amorphous SiO<sub>2</sub> with 4.1 OH/nm², reaction O-[C3H9Si]* + ZrCl4 → O-ZrCl3* + [C3H9Si]Cl at a full inhibitor layer of (dimethylamino)trimethylsilane (bound by SiMe3(NMe2) + H* → SiC3H9* + C2H7N; 2.8 per nm²), A = 1.45 nm² per cell / rev-vdW-DF2//r²SCAN+rVV10 (remark: not checked against measurements; one patch of a glass that a learned potential made; the slab has a lower form) / E<sub>TS</sub> − E(separated reactants) 1.26 eV / activation barrier relative to the adsorbed state 1.68 eV / ΔE<sub>r</sub> for forming the adsorbed products from the non-interacting reactants -0.36 eV / net reaction energy with reactants and products at infinite separation -0.10 eV
amorphous MoO3 with 4.1 OH per nm² (a model of molybdenum's native oxide), reaction O-H* + Mo(NtBu)2(NMe2)2 → O-Mo(NtBu)(NHtBu)(NMe2)2* (Mo(NtBu)2(NMe2)2 = bis(tert-butylimido)bis(dimethylamido)molybdenum), 1.46 nm² cell / optB88-vdW//r²SCAN+rVV10 (remark: r2SCAN+rVV10 missed its lab check on barriers; a lower path may exist; one patch of a glass that a learned potential made) / E<sub>TS</sub> − E(separated reactants) -1.36 eV
bare TiN(100) slab, reaction Ru(chd)(CO)3 → C9H7O3Ru* + H* (by C-H scission, on the surface's metal atoms; Ru(chd)(CO)3 = tricarbonyl(1,3-cyclohexadiene)ruthenium) at a full inhibitor layer of pyridine (bound by pyridine → C5H4N* + ½ H2; 4.5 per nm²), A = 1.78 nm² per cell / rev-vdW-DF2//r²SCAN+rVV10 (remark: not checked against measurements; from a constrained structure, not a true saddle) / E<sub>TS</sub> − E(separated reactants) 3.22 eV / transition-state energy difference between the inhibited and uninhibited surfaces (inhibited − uninhibited, each at its best site) 3.08 eV
amorphous Al<sub>2</sub>O<sub>3</sub> with 7.2 OH/nm², reaction O-[C3H9Si]* + Hf(NMe2)4 → O-Hf(NMe2)3* + [C3H9Si]NMe2 (Hf(NMe2)4 = tetrakis(dimethylamido)hafnium) at a full inhibitor layer of (dimethylamino)trimethylsilane (bound by SiMe3(NMe2) + H* → SiC3H9* + C2H7N; 2.7 per nm²), less one molecule per cell,, A = 1.11 nm² per cell / ωB97M-V//r²SCAN+rVV10 (remark: not checked against measurements; one patch of a glass that a learned potential made; the slab has a lower form) / E<sub>TS</sub> − E(separated reactants) -0.17 eV / activation barrier relative to the adsorbed state 1.00 eV / ΔE<sub>r</sub> for forming the adsorbed products from the non-interacting reactants -0.99 eV / net reaction energy with reactants and products at infinite separation -0.51 eV
pristine Cu(111), reaction [C6H5S]* + Hf(NMe2)4 → NMe2* + [C6H5S]Hf(NMe2)3 (Hf(NMe2)4 = tetrakis(dimethylamido)hafnium) at a full inhibitor layer of benzenethiol (bound by PhSH → C6H5S* + ½ H2; 5.4 per nm²), A = 1.48 nm² per cell / rev-vdW-DF2//r²SCAN+rVV10 (remark: not checked against measurements; a lower path may exist; an inhibitor lifts off the surface, over an unknown barrier; from a constrained structure, not a true saddle) / E<sub>TS</sub> − E(separated reactants) 10.15 eV / activation barrier relative to the adsorbed state 10.75 eV
bare W(110), reaction AlMe2(OiPr) → AlC4H10O* + CH3* (AlMe2(OiPr) = isopropoxodimethylaluminium) at a full inhibitor layer of acetylacetone (enol) (bound by Hacac → C5H7O2* + ½ H2; 2.7 per nm²), less one molecule per cell,, 1.48 nm² cell / r²SCAN+rVV10 (remark: not checked against measurements; from a constrained structure, not a true saddle) / E<sub>TS</sub> − E(separated reactants) -2.62 eV / transition-state energy difference between the inhibited and uninhibited surfaces (inhibited − uninhibited, each at its best site) 0.36 eV
amorphous Si<sub>3</sub>N<sub>4</sub> surface with 4.3 NH<sub>2</sub> nm⁻² and 4.3 NH nm⁻², reaction Mo(MeCp)(CO)2(NO) → Mo(MeCp)(CO)(NO)* + CO (Mo(MeCp)(CO)2(NO) = dicarbonyl(methylcyclopentadienyl)(nitrosyl)molybdenum) at a full inhibitor layer of acetic acid (bound by AcOH + NH2* → C2H3O2* + NH3; 4.3 per nm²), less one molecule per cell,, A = 1.16 nm² per cell / rev-vdW-DF2//r²SCAN+rVV10 (remark: not checked against measurements; its edge-sharing tetrahedra may be unusually reactive; one patch of a glass that a learned potential made; the slab has a lower form) / E<sub>TS</sub> − E(separated reactants) 1.17 eV / activation barrier relative to the adsorbed state 1.89 eV / transition-state energy difference between the inhibited and uninhibited surfaces (inhibited − uninhibited, each at its best site) 0.64 eV / ΔE<sub>r</sub> for forming the adsorbed products from the non-interacting reactants 0.72 eV / net reaction energy with reactants and products at infinite separation 0.86 eV
SiCO glass without hydrogen (carbon content 9 at.%, represented by Si<sub>42</sub>C<sub>10</sub>O<sub>64</sub>), reaction Si-C + H2O → Si-OH + H-C of one molecule with one Si-C bond, one representative site: d(Si–C) = 1.89 Å, attacked Si neighbors 3 O + 1 C, leaving C neighbors 4 Si, ∠Si–C–Si = 107°, 114°, 117° from this bond / rev-vdW-DF2 on r²SCAN+rVV10 geometries (remark: barely checked against measurements; the glass is a bond-switching model; probably about 0.2 eV too low, to judge by coupled cluster on molecules) / ΔE‡ (relative to the separated gas molecule and glass) 2.45 eV / activation energy relative to the molecule's lowest-energy state next to the bond 2.48 eV
pristine Ru(0001), reaction [CH3O3S]* + Ru(tmm)(CO)3 → [CH3O3S]Ru(tmm)(CO)2* + CO (Ru(tmm)(CO)3 = tricarbonyl(trimethylenemethane)ruthenium) at a full inhibitor layer of methanesulfonic acid (bound by MeSO3H → CH3SO3* + ½ H2; 5.7 per nm²), A = 1.57 nm² per cell / optB88-vdW//r²SCAN+rVV10 (remark: not checked against measurements; an unconfirmed saddle) / E<sub>TS</sub> − E(separated reactants) 1.00 eV / activation barrier relative to the adsorbed state 1.52 eV
a-SiOCN containing 11 at.% H (Si<sub>40</sub>O<sub>40</sub>N<sub>18</sub>C<sub>10</sub>H<sub>14</sub> cell), reaction Si-O + H2O → Si-OH + H-O of one molecule with one Si-O bond, for one 1.65 Å Si–O bond selected for low transition-state energy, attacked Si coordinated by 2 O and 2 N, leaving O by 2 Si, Si–O–Si angle 134° / r²SCAN on r²SCAN+rVV10 geometries (remark: barely checked against measurements; the glass is a bond-switching model; probably about 0.2 eV too low, to judge by coupled cluster on molecules) / ΔE‡ (relative to the separated gas molecule and glass) 0.43 eV / activation energy relative to the molecule's lowest-energy state next to the bond 0.90 eV
amorphous HfO2 with 6.7 OH per nm², reaction [C3H7O]* + HfCp(NMe2)3 → NMe2* + [C3H7O]Hf(C5H5)(NMe2)2 (HfCp(NMe2)3 = (cyclopentadienyl)tris(dimethylamido)hafnium) at a full inhibitor layer of isopropanol (bound by iPrOH + OH* → C3H7O* + H2O; 5.0 per nm²), less one molecule per cell,, 1.19 nm² cell / rev-vdW-DF2//r²SCAN+rVV10 (remark: not checked against measurements; from a constrained structure, not a true saddle; one patch of a glass that a learned potential made) / E<sub>TS</sub> − E(separated reactants) 3.75 eV / activation barrier relative to the adsorbed state 4.38 eV
organosilicate glass (SiCOH) with two methyl groups to three Si (modelled as Si27C18O45H54), reaction Si-O + HCl → Si-Cl + H-O of one molecule with one Si-O bond, at one 1.65 Å bond picked for a low transition state, with the attacked Si bonded to 3 O and 1 C, and the leaving O to 2 Si at an angle of 127° to the bond / r²SCAN on r²SCAN+rVV10 geometries (remark: barely checked against measurements; the glass is a bond-switching model; probably about 0.2 eV too low, to judge by coupled cluster on molecules) / ΔE‡ (relative to the separated gas molecule and glass) 0.98 eV / activation energy relative to the molecule's lowest-energy state next to the bond 0.97 eV